Computed values

AlInSb₂ in P3m1 / DFT (LDA) / calculated largest energy gap near the Fermi level 0.242 eV / calculated energy of the lowest unoccupied state relative to the highest occupied state 0.242 eV
Mo₃WS₈ in Pmm2 / GFN1-xTB (tight binding) (remark: doubtful: it relaxed to a cell whose proportions differ from the given one's by over 8%) / calculated largest energy gap near the Fermi level 1.029 eV / calculated energy of the lowest unoccupied state relative to the highest occupied state 1.029 eV
rutile GeO2 in P42/mnm, neutral Li interstitial, 24-atom cell / DFT-PBEsol / calculated largest energy gap near the Fermi level 1.796 eV / calculated energy of the lowest unoccupied state relative to the highest occupied state 0.000 eV [experiment: undoped GeO2 (rutile, P42/mnm): band gap 4.68 eV]
GeSi₃ in R3m, Sb-for-Si substitution (Sb_{Si}) (next to 3 Ge and 1 Si), in-plane biaxial strain of +4.5%, (0001) orientation (pseudocubic {111}), 1-in-21 substitution / GFN1-xTB (tight binding) / calculated largest energy gap near the Fermi level 0.229 eV / calculated energy of the lowest unoccupied state relative to the highest occupied state 0.000 eV
GaAlInN3 in P3m1, neutral Al-on-Ga antisite, 24-atom cell / HSE06@PBE / calculated largest energy gap near the Fermi level 2.572 eV / calculated energy of the lowest unoccupied state relative to the highest occupied state 2.572 eV
AgCuBr₂ in P4̄m2, Te-for-Br substitution (Te_{Br}), substituted fraction x = 1/16 / revPBE+D3(BJ) / calculated largest energy gap near the Fermi level 0.982 eV / calculated energy of the lowest unoccupied state relative to the highest occupied state 0.000 eV
Pb6SnSe7 in I4/mmm, neutral Pb vacancy (site 2 of 3), 28-atom cell / DFT (r2SCAN) / calculated largest energy gap near the Fermi level 0.607 eV / calculated energy of the lowest unoccupied state relative to the highest occupied state 0.000 eV
ZnCdO₂ in P3m1 / PBE0 / calculated largest energy gap near the Fermi level 1.849 eV / calculated energy of the lowest unoccupied state relative to the highest occupied state 1.849 eV
Al₂Ga₃In₂As₇ in P1, neutral vacancy on the As sublattice (V_{As}) (next to 2 Ga and 2 In), supercell of 28 atoms / DFT-PBEsol / calculated largest energy gap near the Fermi level 0.335 eV / calculated energy of the lowest unoccupied state relative to the highest occupied state 0.000 eV
TaAlO₄ in Cmmm / HSE06@PBE / calculated largest energy gap near the Fermi level 3.767 eV / calculated energy of the lowest unoccupied state relative to the highest occupied state 3.767 eV
CdMg₄S₅ in Cm, neutral Li interstitial (Liᵢ), supercell of 30 atoms / DFT (LDA) / calculated largest energy gap near the Fermi level 1.811 eV / calculated energy of the lowest unoccupied state relative to the highest occupied state 0.000 eV
GeSiN₂O in Cm / DFT-PBEsol / calculated largest energy gap near the Fermi level 3.442 eV / calculated energy of the lowest unoccupied state relative to the highest occupied state 3.442 eV